## AlP (F-43m) with Te replacing 3.12% of the P atoms (7.6×10²⁰ cm⁻³), without spin-orbit coupling, periodic arrangement of neutral dopant atoms, undoped bulk r2SCAN cell dimensions
LAK on r2SCAN geometries results
remark: not checked against measurements
electron–dopant scattering potential (rms matrix element × cell volume) for states 1.15 Å⁻¹ apart and 0.00 eV from the band edge: 91 eV Å³

## ZnO (P63mc) with La on 1.39% of the Zn sites (5.9×10²⁰ cm⁻³), periodic array of neutral dopants, at the undoped r2SCAN lattice, no spin-orbit coupling
TASK on r2SCAN geometries results
remark: not checked against measurements
electron–dopant scattering potential (rms matrix element × cell volume) for states 0.40 Å⁻¹ apart and 0.54 eV from the band edge: 61 eV Å³

## BP (F-43m) with Sn replacing 1.56% of the B atoms (6.7×10²⁰ cm⁻³), without spin-orbit coupling, periodic arrangement of neutral dopant atoms, undoped bulk r2SCAN cell dimensions
HSE06 on r2SCAN geometries results
remark: not checked against measurements
electron–dopant scattering potential (rms matrix element × cell volume) for states 0.69 Å⁻¹ apart and 0.04 eV from the band edge: 8 eV Å³

## Zn<sub>2</sub>SnO<sub>4</sub> (P<sub>4122</sub>) with 3.12% of the Zn atoms replaced by Al (7.7×10²⁰ cm⁻³), neutral dopant in a periodic supercell, site coordinated by 6 O, undoped r2SCAN lattice parameters, without SOC
LAK on r2SCAN geometries results
remark: not checked against measurements
electron–dopant scattering potential (rms matrix element × cell volume) for states 0.63 Å⁻¹ apart and 1.11 eV from the band edge: 22 eV Å³

## anatase TiO2 (I41/amd) with Sb on 3.12% of the Ti sites (9.1×10²⁰ cm⁻³), periodic array of neutral dopants, at the undoped r2SCAN lattice, no spin-orbit coupling
LAK on r2SCAN geometries results
remark: not checked against measurements
electron–dopant scattering potential (rms matrix element × cell volume) for states 0.66 Å⁻¹ apart and 0.12 eV from the band edge: 37 eV Å³

## AlN (P63mc) with S on 2.78% of the N sites (1.3×10²¹ cm⁻³), periodic array of neutral dopants, at the undoped r2SCAN lattice, site symmetry m, no spin-orbit coupling
LAK on r2SCAN geometries results
remark: not checked against measurements
electron–dopant scattering potential (rms matrix element × cell volume) for states 0.63 Å⁻¹ apart and 0.80 eV from the band edge: 34 eV Å³

## Pmc21 MgZnO<sub>2</sub> doped with 2.6×10^21 cm^-3 Si on Mg sites (12.5% substitution), long-range-ordered alloy, regularly spaced neutral dopants, constrained to the pristine r2SCAN cell, no SO coupling
HSE06 on r2SCAN geometries results
remark: not checked against measurements
electron–dopant scattering potential (rms matrix element × cell volume) for states 0.96 Å⁻¹ apart and 1.88 eV from the band edge: 50 eV Å³

## GaAs (F-43m) with Cl on 3.12% of the As sites (6.9×10²⁰ cm⁻³), periodic array of neutral dopants, at the undoped r2SCAN lattice, site symmetry mm2, no spin-orbit coupling
DFT-r2SCAN results
remark: not checked against measurements
electron–dopant scattering potential (rms matrix element × cell volume) for states 0.96 Å⁻¹ apart and 0.42 eV from the band edge: 43 eV Å³

## ZnO (P63mc) with Mo on 1.39% of the Zn sites (5.9×10²⁰ cm⁻³), periodic array of neutral dopants, at the undoped r2SCAN lattice, site symmetry 3m, no spin-orbit coupling
LAK on r2SCAN geometries results
remark: not checked against measurements
electron–dopant scattering potential (rms matrix element × cell volume) for states 0.40 Å⁻¹ apart and 0.54 eV from the band edge: 44 eV Å³

## P63mc phase of InN incorporating 2.0×10²¹ Te atoms per cm³ in place of 6.25% of its N atoms, without spin-orbit coupling, periodic arrangement of neutral dopant atoms, undoped bulk r2SCAN cell dimensions
LAK on r2SCAN geometries results
remark: not checked against measurements
electron–dopant scattering potential (rms matrix element × cell volume) for states 0.55 Å⁻¹ apart and 1.44 eV from the band edge: 74 eV Å³

## SrTiO<sub>3</sub> in the cubic Pm-3m structure with 6.25% of the Ti atoms replaced by Si (1.0×10²¹ cm⁻³), without spin-orbit coupling, periodic arrangement of neutral dopant atoms, undoped bulk r2SCAN cell dimensions
HSE06 on r2SCAN geometries results
remark: not checked against measurements
electron–dopant scattering potential (rms matrix element × cell volume) for states 0.80 Å⁻¹ apart and 0.09 eV from the band edge: 60 eV Å³